Computed values

the loss of H⁺ and H2O from the neutral complex [Si(C2HO4)(OH)3(H2O)] to form [Si(C2O4)(OH)3]⁻ in water (ligand, in any protonation state: oxalate) was studied in r2SCAN-D4/SMD//B3LYP-D4 with 12 explicit outer waters (remark: the same calculation in ωB97M-V/SMD missed its lab check; the method's mean absolute error on like measurements is 2.6 log units), where its pKa at 25 °C equals -2.4.
The etch step (*O)3SiF + HF(g) → (*O)2SiF2 + *OH (HF breaking the Si-O back bond) on amorphous SiO2 with 1.4 free OH per nm² (at the Si that starts bonded to F at 1.58, O at 1.62, O at 1.64 and O at 1.66 Å, whose 1.66 Å bond breaks, 1.45 nm² cell) was studied in rev-vdW-DF2//r2SCAN+rVV10 (remark: not checked against measurements; one patch of a glass that a learned potential made; one site of one small amorphous model; the surface is metastable, as it has a lower form), where its adsorption energy before reaction (negative if bound) equals -0.41 eV, its reaction energy (from the separated reactants to the product) equals -1.62 eV and its reaction energy (from the separated reactants to the product, at the best site found) equals -1.69 eV.
Within RPBE//rev-vdW-DF2, H transfer from adsorbed N2H4 to adsorbed acac, giving Hacac* + NH2NH*, on Ir(211) (Hacac: acetylacetone (enol), acac: acetylacetonate) is found to have an activation barrier from the separately adsorbed reactants of 0.95 eV.
Within rev-vdW-DF2//r2SCAN+rVV10, BCl3 adsorbed on β-Si3N4(0001) with 6.0 OH and 6.0 NH per nm² (coverage 0.67 per nm², intact) (remark: not checked against measurements; the surface is metastable, as it has a lower form; a bond of the surface opens) is found to have an adsorption energy (negative if bound) of -0.96 eV.
Within collision-limit rate theory on PBE0-D3(BJ)//ωB97X-D3(BJ), the gas-phase ligand exchange WOF4 + AlCl3 → WOClF3 + AlCl2F (remark: not checked against measurements; no saddle was found, and the real rate may be far lower) is found to have a log10 of an upper bound on the rate constant in cm³ molecule⁻¹ s⁻¹ (100 °C, high-pressure limit) of -9.7, a log10 of an upper bound on the rate constant in cm³ molecule⁻¹ s⁻¹ (200 °C, high-pressure limit) of -9.6, a log10 of an upper bound on the rate constant in cm³ molecule⁻¹ s⁻¹ (300 °C, high-pressure limit) of -9.6 and a log10 of an upper bound on the rate constant in cm³ molecule⁻¹ s⁻¹ (400 °C, high-pressure limit) of -9.6.
Within r2SCAN+rVV10, the reaction 1/2 F2(g) → F(surface) on germanium (100) surface, initially bare with p(2×2) buckled dimers, with 7.8 × 10¹⁴ F atoms/cm² adsorbed (surface unit cell of 1.28 nm²) (remark: this method missed its lab check on metals; a rebuilt layer, which a real surface needn't reach) is found to have a mean reaction energy (from zero up to this coverage) of -3.69 eV and a mean reaction energy (from 6.2 per nm² up to this coverage) of -3.47 eV.
The reaction Si-C + NH3 → Si-NH2 + H-C of one molecule with one Si-C bond in hydrogenated amorphous silicon carbonitride (a-SiCN:H, 39 at.% H, Si36N22C28H54 cell) (single representative site, bond length 1.85 Å, nearest neighbors 1 H, 1 N and 2 C for the attacked Si and 1 H and 3 Si for the leaving C, whose other bonds lie at 106°, 110° and 116° to the breaking bond) was studied in r2SCAN+rVV10 (remark: the glass is a bond-switching model; other bonds change too), where its zero-point correction to the transition-state energy (relative to the free gas and the empty glass) equals -0.04 eV.
Within HSE06 hybrid DFT, an interstitial Co atom in As1 Ge1 Se1 in Pnna (remark: a lower state may be missing; this method missed its lab check on levels) is found to have a zero phonon line (electron capture at charge +2) of 1.45 eV, a relaxation energy (electron capture at charge +2) of 0.07 eV, an emission peak if radiative (electron capture at charge +2) of 1.37 eV and an emission width at 300 K (electron capture at charge +2) of 0.14 eV.
the Be–Pb pair (neutral atoms, isolated) (state: lowest found, energy reference: free atoms) was studied in scalar-relativistic CCSD(T) (remark: not checked against measurements), where its interaction energy (0.3 Å apart) equals 2165.1 eV, its interaction energy (0.35 Å apart) equals 1484.2 eV, its interaction energy (0.4 Å apart) equals 1046.3 eV, its interaction energy (0.45 Å apart) equals 759.9 eV, its interaction energy (0.5 Å apart) equals 567.6 eV and its interaction energy (0.6 Å apart) equals 337.8 eV.
Within r2SCAN meta-GGA, an O atom (bonded to 1 In, 2 Ga and 1 Zn at 1.92 to 2.48 Å) in a-In–Ga–Zn–O with cation ratio In:Ga:Zn = 2:2:1 (non-defective cell, melt-quench realization 7) (remark: such values missed their lab check; a learned potential made the glass) is found to have a quadrupole coupling C_Q of ¹⁷O of -2.36 MHz and a field-gradient asymmetry η of 0.78.
A vacancy of Zr next to interstitial H in ZrSiO4 in I41/amd (in its lowest form at each charge) was studied in HSE06 hybrid DFT (remark: not checked against measurements), where its transition level above valence band (-1/-3) equals 1.86 eV, its pressure coefficient of the transition level's height above the valence band (-1/-3) equals 14 meV/GPa and its pressure coefficient of the transition level's depth below the conduction band (-1/-3) equals 13 meV/GPa.
Within harmonic free energies on RPBE//rev-vdW-DF2, NO-covered Pt(111) (1.29 nm² surface supercell) (remark: rough, and ignores reactions) is found to have an equilibrium coverage (200 °C, under 10 Pa of NO) of 2.3 per nm², an equilibrium coverage (300 °C, under 10 Pa of NO) of 0.0 per nm² and an equilibrium coverage (400 °C, under 10 Pa of NO) of 0.0 per nm².
C1 Re2 in P6_3/mmc (r2SCAN-optimized geometry) was studied in r2SCAN + Boltzmann transport with a constant mean free path (remark: this method missed its lab check; the bands' parts of the mean Hall coefficient nearly cancel, so unequal scattering could change even its sign; so anisotropic that a polycrystal's value can lie far from the mean), where its ordinary weak-field Hall coefficient at 295 K (negative if electron-like) (field along a) equals 0.668 ×10⁻¹⁰ m³/C, its ordinary weak-field Hall coefficient at 295 K (negative if electron-like) (field along c) equals -2.16 ×10⁻¹⁰ m³/C and its ordinary weak-field Hall coefficient at 295 K (negative if electron-like) (averaged over directions) equals -0.275 ×10⁻¹⁰ m³/C.
Within r2SCAN+rVV10, a surface Ru atom (bonded to H, O and 9 Ru, and to O of the adsorbate; 1.0 Å below the adsorbate-free surface's top heavy atom) beside the adsorbed product of the step H2O → OH* + H* (H2O dissociates at a bond to H) on O-precovered Ru(0001) (0.25 ML, hcp sites, 2×2) (surface concentration Γ = 0.99 nm⁻²) (remark: the product may have lower forms) is found to have a bond length Ru-H of 1.84 Å, a bond length Ru-O of 2.05 Å, a shortest bond length Ru-Ru of 2.58 Å, a longest bond length Ru-Ru of 2.88 Å and a bond length Ru-O (to the adsorbate) of 2.15 Å.
Within rev-vdW-DF2, the reaction Ti(N(CH3)2)2(CH3)Cl* → Ti(N(CH3)2)2Cl* + CH3* on Al-terminated γ-TiAl(110) (remark: this method missed its lab check) is found to have an activation barrier from the adsorbed reactant of 0.57 eV.
Within ωB97M-V//ωB97X-D3(BJ), the gas-phase dissociative electron attachment e⁻ + GeMe3(SiCl3) → GeMe3⁻ + SiCl3 (remark: not checked against measurements) is found to have a thermochemical threshold energy at 0 K of 2.15 eV.